Crystal & Space group & Method & Remark & Formation energy per atom [eV atom⁻¹] \\
\hline
tetragonal Sr2OPo & P4/nmm & HSE06 & - & -2.24 \\
tetragonal InK2CsBr4 & I4/mmm & PBEsol & - & -1.55 \\
cubic Au5Y & F-43m & r²SCAN+SOC & - & -0.49 \\
Mg5Ni & P4/mmm & r²SCAN+rVV10 & - & -0.01 \\
CsTlCu2Cl4 & I222 & r2SCAN & - & -1.15 \\
CaZnSn & F-43m & vdW-DF-cx & doubtful: it includes the strain energy of another functional's geometry & -0.50 \\
trigonal Cd6S2Se3Te & P31m & r2SCAN & - & -0.74 \\
Ba2TaN3 & C2/c & HSE06 & - & -1.15 \\